{"formula": "chalcopyrite In₀.₅Ga₀.₅Sb", "xc": "r2SCAN with spin–orbit coupling", "remark": "The undoped crystal's own electrons and holes change the coefficient by 10 μV/K or more up to 10¹⁸ per cm³ at 300 K, up to 10¹⁹ at 600 K and up to 10¹⁹ at 900 K, and the second set's often at heavier doping and lower temperature too. Those values, of which some even have their sign reversed, hang on the gap, and on giving electrons and holes the same relaxation time. r2SCAN usually makes a gap too narrow. HSE06 gives these bands a gap of 0.39 eV", "Seebeck coefficient at zero doping and T = 300 K [uV/K]": -108, "Seebeck coefficient at zero doping and T = 600 K [uV/K]": -90, "Seebeck coefficient at zero doping and T = 900 K [uV/K]": -123}
{"formula": "Tl₂SiSe₃", "sg": "P1̄, #2", "xc": "HSE06 with spin–orbit coupling", "Seebeck coefficient at zero doping and T = 900 K [uV/K]": -96}
{"formula": "AgAu3S2", "sg": "R-3m", "xc": "r2SCAN with spin–orbit coupling", "thermopower S (undoped, a direction, 900 K) [uV/K]": -486, "Seebeck coefficient Sc of the undoped material at 900 K [uV/K]": -811}
{"formula": "Zn2SnSiP4", "sg": "I-4", "xc": "r2SCAN with spin–orbit coupling", "thermopower S (undoped, a direction, 900 K) [uV/K]": 108, "Seebeck coefficient Sc of the undoped material at 900 K [uV/K]": 102}
{"formula": "SrPdP2O7", "sg": "Imma", "xc": "r2SCAN with spin–orbit coupling", "remark": "The undoped crystal's own electrons and holes change the coefficient by 10 μV/K or more up to 10¹⁹ per cm³ at 900 K, and the second set's often at heavier doping and lower temperature too. Those values hang on the gap, and on giving electrons and holes the same relaxation time. r2SCAN usually makes a gap too narrow. HSE06 gives these bands a gap of 2.55 eV", "thermopower S (undoped, a direction, 600 K) [uV/K]": 761, "thermopower S (undoped, a direction, 900 K) [uV/K]": 544, "b-axis Seebeck coefficient αb (undoped, T = 600 K) [uV/K]": -640, "b-axis Seebeck coefficient αb (undoped, T = 900 K) [uV/K]": -507, "Seebeck coefficient Sc of the undoped material at 600 K [uV/K]": -882, "Seebeck coefficient Sc of the undoped material at 900 K [uV/K]": -620}
{"formula": "YWN₃", "sg": "Ama2, #40", "xc": "r2SCAN with spin–orbit coupling", "Seebeck coefficient at zero doping and T = 900 K [uV/K]": -233}
{"formula": "BaCuSi₂P₃", "sg": "P2₁/m, #11", "xc": "r2SCAN with spin–orbit coupling", "remark": "The undoped crystal's own electrons and holes change the coefficient by 10 μV/K or more up to 10¹⁸ per cm³ at 900 K, and the second set's often at heavier doping and lower temperature too. Those values hang on the gap, and on giving electrons and holes the same relaxation time. r2SCAN usually makes a gap too narrow. HSE06 gives these bands a gap of 1.13 eV", "Seebeck coefficient along the most conductive principal axis at 600 K without doping [uV/K]": -188, "Seebeck coefficient along the most conductive principal axis at 900 K without doping [uV/K]": -144, "Seebeck coefficient S of the undoped material at 600 K along the axis of second-highest conductivity [uV/K]": -106, "Seebeck coefficient S of the undoped material at 900 K along the axis of second-highest conductivity [uV/K]": -79, "Seebeck coeff. (intrinsic, 3rd most conductive direction, 600 K) [uV/K]": -157, "Seebeck coeff. (intrinsic, 3rd most conductive direction, 900 K) [uV/K]": -134}
{"formula": "Ag₂Ga₂Se₃S", "sg": "C2, #5", "xc": "r2SCAN with spin–orbit coupling", "remark": "The undoped crystal's own electrons and holes change the coefficient by 10 μV/K or more up to 10¹⁸ per cm³ at 900 K, and the second set's often at heavier doping and lower temperature too. Those values hang on the gap, and on giving electrons and holes the same relaxation time. r2SCAN usually makes a gap too narrow. HSE06 gives these bands a gap of 1.61 eV", "Seebeck coefficient at zero doping and T = 600 K [uV/K]": -659, "Seebeck coefficient at zero doping and T = 900 K [uV/K]": -466}
{"formula": "Au3GeP7", "sg": "P21/m", "xc": "r2SCAN with spin–orbit coupling", "remark": "The undoped crystal's own electrons and holes change the coefficient by 10 μV/K or more up to 10²⁰ per cm³ at 300 K, up to 10²¹ at 600 K and up to 10²¹ at 900 K, and the second set's often at heavier doping and lower temperature too. Those values hang on the overlap, and on giving electrons and holes the same relaxation time. r2SCAN can close a real gap. HSE06 gives these bands no gap", "Seebeck coefficient at zero doping and T = 300 K [uV/K]": 10, "Seebeck coefficient at zero doping and T = 600 K [uV/K]": 8, "Seebeck coefficient at zero doping and T = 900 K [uV/K]": 4}
{"formula": "SrCaMgSbP", "sg": "Cmc2₁, #36", "xc": "HSE06 with spin–orbit coupling", "Seebeck coefficient at zero doping and T = 900 K [uV/K]": -269}
{"formula": "Cu3AsSeS3", "sg": "Cm", "xc": "r2SCAN with spin–orbit coupling", "remark": "The undoped crystal's own electrons and holes change the coefficient by 10 μV/K or more up to 10²⁰ per cm³ at 300 K, up to 10²¹ at 600 K and up to 10²¹ at 900 K, and the second set's often at heavier doping and lower temperature too. Those values hang on the overlap, and on giving electrons and holes the same relaxation time. r2SCAN can close a real gap. HSE06 gives these bands a gap of 0.39 eV", "Seebeck coefficient at zero doping and T = 300 K [uV/K]": 34, "Seebeck coefficient at zero doping and T = 600 K [uV/K]": 45, "Seebeck coefficient at zero doping and T = 900 K [uV/K]": 51}
{"formula": "MgGe₂Se₃", "sg": "Immm, #71", "xc": "HSE06 with spin–orbit coupling", "thermopower S (undoped, a direction, 600 K) [uV/K]": 43, "thermopower S (undoped, a direction, 900 K) [uV/K]": 81, "b-axis Seebeck coefficient αb (undoped, T = 600 K) [uV/K]": -116, "b-axis Seebeck coefficient αb (undoped, T = 900 K) [uV/K]": -98, "Seebeck coefficient Sc of the undoped material at 600 K [uV/K]": 229, "Seebeck coefficient Sc of the undoped material at 900 K [uV/K]": 110}
{"formula": "cubic BaBiO₃", "sg": "Fm3̄m, #225", "xc": "r2SCAN with spin–orbit coupling", "remark": "The undoped crystal's own electrons and holes change the coefficient by 10 μV/K or more up to 10²⁰ per cm³ at 300 K, up to 10²¹ at 600 K and up to 10²¹ at 900 K, and the second set's often at heavier doping and lower temperature too. Those values, of which some even have their sign reversed, hang on the overlap, and on giving electrons and holes the same relaxation time. r2SCAN can close a real gap. HSE06 gives these bands a gap of 0.26 eV", "Seebeck coefficient at zero doping and T = 300 K [uV/K]": 16, "Seebeck coefficient at zero doping and T = 600 K [uV/K]": 1, "Seebeck coefficient at zero doping and T = 900 K [uV/K]": -7}
{"formula": "Pt₅AlP", "sg": "P4/mmm, #123", "xc": "r2SCAN with spin–orbit coupling", "remark": "The undoped crystal's own electrons and holes change the coefficient by 10 μV/K or more up to 10²⁰ per cm³ at 300 K, up to 10²¹ at 600 K and up to 10²¹ at 900 K, and the second set's often at heavier doping and lower temperature too. Those values, of which some even have their sign reversed, hang on the overlap, and on giving electrons and holes the same relaxation time. r2SCAN can close a real gap. HSE06 gives these bands no gap", "thermopower S (undoped, a direction, 300 K) [uV/K]": 0, "thermopower S (undoped, a direction, 600 K) [uV/K]": 1, "thermopower S (undoped, a direction, 900 K) [uV/K]": 1, "Seebeck coefficient Sc of the undoped material at 300 K [uV/K]": -4, "Seebeck coefficient Sc of the undoped material at 600 K [uV/K]": -7, "Seebeck coefficient Sc of the undoped material at 900 K [uV/K]": -12}
{"formula": "BiSb₃Te₃S₃", "sg": "Cm, #8", "xc": "r2SCAN with spin–orbit coupling", "remark": "The undoped crystal's own electrons and holes change the coefficient by 10 μV/K or more up to 10¹⁸ per cm³ at 300 K, up to 10¹⁹ at 600 K and up to 10¹⁹ at 900 K, and the second set's often at heavier doping and lower temperature too. Those values, of which some even have their sign reversed, hang on the gap, and on giving electrons and holes the same relaxation time. r2SCAN usually makes a gap too narrow. HSE06 gives these bands a gap of 0.27 eV", "Seebeck coeff. (intrinsic, 3rd most conductive direction, 300 K) [uV/K]": 133, "Seebeck coeff. (intrinsic, 3rd most conductive direction, 600 K) [uV/K]": 151, "Seebeck coeff. (intrinsic, 3rd most conductive direction, 900 K) [uV/K]": 177}
{"formula": "La₃BiO₄Se₃", "sg": "Amm2, #38", "xc": "r2SCAN with spin–orbit coupling", "Seebeck coefficient at zero doping and T = 900 K [uV/K]": 406}